With HSE06@PBE, we obtain for a sheet of BiSbSTe2 [R3m, #160] (number of layers: 3) (remark: doubtful) an electron affinity (EA) of 4.24 eV.
With AM05, we obtain for the B2 LuAu(110) surface (thickness t = 15.0 Å) a work function φ of 3.10 eV.
With PBEsol, we obtain for a W atom occupying a Mo lattice site (W_Mo) (7-fold site) in TiMoP [Pmn2_1, #31] (12.5% W substitution) a unit cell dimension a of 3.301 Å, a b lattice parameter of 6.510 Å, a length of lattice vector c of 7.822 Å, a mean dopant–neighbour distance over the 7 closest atoms of 2.646 Å and a lattice volume change on a per-atom basis of -0.018 %.
Calculations on the FePt(11-20) surface [R-3m, #166] (thickness t = 5.4 Å) with PBE yield a magnetic moment per atom of 1.69 μB per atom.
With r²SCAN, we obtain for the PbSb2O6-type SrSb2O6(11-20) surface [P-31m, #162] (thickness t = 10.7 Å) an ionization potential of 7.48 eV.
With SevenNet-0 (machine-learned potential), we obtain for the (001) surface of C49 TiSi2 [Cmcm] (5.4 Å film) an E_surf of 1.52 J m-2.
With AM05, we obtain for HfTi3O8 [C2/m, #12] a cell volume per atom of 10.9 A^3/atom.
With PBEsol, we obtain for the Ga4AlP2As3(100) surface [I-4m2, #119] (thickness t = 3.9 Å) a theoretical band gap of 1.60 eV.
With PBEsol+D3(BJ), we obtain for AuInSeTe [R3m] (remark: doubtful) an electronic DOS in a window of about ±0.2 eV centered on the Fermi energy of 0.234 states/eV per atom and a Fermi-surface average of vF of 4.303 10⁵ m/s.
With rev-vdW-DF2, we obtain for a sheet of SnTe [R-3m, #166] (number of layers: 3) a cleavage energy Ecl of 0.27 J m-2.
With SCAN, we obtain for a sheet of Ga2TeS [R3m, #160] (layer number N = 1) (remark: doubtful: it includes the strain energy of another functional's geometry) a ΔEf of -0.48 eV per atom.
With LDA, we obtain for the NaCl-type CaSe(001) surface (thickness t = 8.8 Å) (remark: doubtful: it includes the strain energy of another functional's geometry) an E_surf of 0.55 J m-2.
With vdW-DF-cx, we obtain for cubic AlF3 a theoretical band gap of 7.76 eV. Experimentally, AlF3 (R-3c) has a band gap of 11.0 eV (approximate value).
With BLYP, we obtain for a sheet of Sb2STe2 [R3m] (2 layers) (remark: doubtful) an electron affinity (EA) of 3.58 eV.
With GFN1-xTB (tight binding), we obtain for a neutral Si vacancy (V_Si) (site 1 of 3) in GeSi7 [R3, #146] (calculated in a cell of 32 atoms) an electronic DOS in a window of about ±0.4 eV centered on the Fermi energy of 0.288 states/eV per atom.
With SevenNet-l3i5 (machine-learned potential), we obtain for the MnCoPtNi(110) surface [Pmm2, #25] (thickness t = 4.3 Å) an E_surf of 1.53 J m-2.
Calculations on K substituting for Rb in cubic Rb2TeBr6 (1 in 8) with r²SCAN yield an energy of substitution of 0.23 eV.
With PBEsol, we obtain for the (11-20) surface of BaHfN2 [R3m] (3.6 Å film) an E_surf of 0.56 J m-2.
With PBEsol, we obtain for a Mg atom occupying a Ga lattice site (Mg_Ga) in GaN [Cmc2_1, #36] (-1.2% biaxial strain in the (11-20) plane, 1/16 doping) (remark: doubtful) a total spin magnetic moment of the cell of 0.250 μB and a largest local magnetic moment (spin contribution) of 0.022 μB.
With MACE-MPA-0 (machine-learned potential), we obtain for a Cr atom occupying a W lattice site (Cr_W) in tetragonal WSi2 (site fraction 1/9) an energy of substitution of 0.41 eV.
Calculations on B substituting for C in Ti2CrCN2 [P-3m1] (1 in 4) with PBEsol yield a unit cell dimension a of 2.999 Å, a length of lattice vector c of 7.165 Å, a mean dopant–neighbour distance over the 6 closest atoms of 2.156 Å and a lattice volume change on a per-atom basis of 1.035 %.
With PBE, we obtain for Li2NbBiO6 [R-3] a total (electronic + ionic) dielectric constant of 45.2.
With PBEsol, we obtain for the MgCd2Te3(010) surface [Imm2, #44] (thickness t = 13.7 Å) an ionization potential of 5.54 eV.
Calculations on a neutral Al vacancy (V_Al) in cubic AlN [F-43m, #216] (calculated in a cell of 32 atoms) with LAK yield a total spin magnetic moment of the cell of 3 μB and a largest local magnetic moment (spin contribution) of 0.477 μB.